Calculated properties

SOGGA11 predicts that HfTi₂VO₈ (space group Cm, no. 8) has a calculated gap between filled and empty levels of 0.223 eV.
PBEsol+DMFT gives CsRbCdNiF6 (space group F-43m) (remark: not the ground state) a largest lasting moment of a d shell in the paramagnet of 1.936 μB and a largest instantaneous moment of a d shell of 1.952 μB.
DFT-HSE06 gives the (010) surface of SrZrPdTe3 (space group P21/m) (8.2 Å film) an electron affinity of 3.6 eV.
DFT-r2SCAN predicts that the (010) surface of CaScNi₂Al₄ (space group Amm2, no. 38) (d_slab = 8.0 Å) has a work function of 4.0 eV.
DFT-r2SCAN predicts that Nb2Pd4TlGa (space group Pmmm) has a lattice constant a of 2.912 Å, a lattice constant b of 5.869 Å, a lattice constant c of 7.676 Å, a density of 11.21 g/cm³, a mean distance to the nearest neighbour of 2.797 Å and a mean distance from Tl to its 12 nearest neighbours of 2.869 Å.
PBEsol+DMFT predicts that Ti_{Nb} in ZrNbMn₄ (space group F4̄3m, no. 216) (site fraction 1/4) has a largest lasting moment of a d shell in the paramagnet of 0.777 μB and a largest instantaneous moment of a d shell of 2.164 μB.
OFR2 predicts that Zr₆N₅O (space group C2/m, no. 12) has a density of states within about 0.4 eV of the Fermi level of 0.358 states/eV per atom.
r²SCAN+SOC predicts that Re_{Pd} in B2 PdCu (site fraction 1/16) (remark: doubtful) has a density of states within about 0.4 eV of the Fermi level of 0.686 states/eV per atom.